Calculated properties

Cu₂SiSe₃ (010) in Imm2, 11.5-Å-thick slab by r2SCAN+D3(BJ)-ATM -> ionization energy 4.50 eV